Calculated properties

- SiO$_{2}$/GaN system (polar GaN orientations), N vacancy with added F (charge +2; 1.4 Å into the GaN from the interface at the Ga face (0001) of GaN; nearest its centre are F at 0.0 Å, Ga at 2.1 Å and Ga at 2.1 Å) in a stack: PBEsol on HSE06 geometries (remark: atoms' shifts narrowly missed their lab check; one small model of the interface) initial-state N 1s binding-energy shift caused by the defect (mean over 2 atoms 3.1 Å from the defect's centre, the 3rd highest in value of 3 sorts there) 0.82 eV, initial-state N 1s binding-energy shift caused by the defect (mean over 2 atoms 3.1 Å from the defect's centre, the 2nd highest in value of 3 sorts there) 0.91 eV, initial-state N 1s binding-energy shift caused by the defect (one atom 3.1 Å from the defect's centre, the highest in value of 3 sorts there) 1.21 eV, initial-state N 1s binding-energy shift caused by the defect (one atom 3.2 Å from the defect's centre) 0.88 eV, initial-state N 1s binding-energy shift caused by the defect (one atom 3.3 Å from the defect's centre) 1.04 eV, initial-state N 1s binding-energy shift caused by the defect (one atom 3.4 Å from the defect's centre, the lower in value of 2 sorts there) 0.76 eV